Formula; Symmetry; Method; Reflectivity at 450 nm [%]; Reflectivity at 550 nm [%]; Reflectivity at 633 nm [%]; Reflectivity at 650 nm [%]
tetragonal MnPt5Si; P4/mmm; r²SCAN; 59; 59; 60; 59
HfRhZn3; P21/m; r²SCAN; 52; 54; 58; 58
trigonal Hf4In2CN; P-3m1; r²SCAN; 52; 50; 50; 51
orthorhombic Sr4ZnSi3; Pmm2; r²SCAN; 39; 40; 37; 37
cubic VFeRuZn; F-43m; r²SCAN; 61; 63; 60; 60
Sc4AuAl12; Im-3m; r²SCAN; 55; 65; 65; 64
Zr2Fe3Ir; R-3m; r²SCAN; 52; 56; 61; 62
orthorhombic CaPdZn2Si; Imm2; r²SCAN; 54; 60; 65; 65
orthorhombic BaIrIn2; Cmcm; r²SCAN; 44; 49; 54; 55
monoclinic CaCuAu4; C2/m; r²SCAN; 50; 58; 64; 64
monoclinic PtGe (platinum monogermanide); C2/m; r²SCAN; 53; 52; 50; 50
orthorhombic Zr4CuGa3; Pmm2; r²SCAN; 39; 38; 44; 46
SrMgNi8Sn4; I422; r²SCAN; 37; 43; 47; 48
ZrSiS; P4/nmm; r²SCAN; 42; 45; 44; 43
monoclinic CaLaY2As4; P2/m; r²SCAN+rVV10; 29; 27; 28; 29
tetragonal BaRh2SnP; I4mm; r²SCAN; 38; 44; 49; 48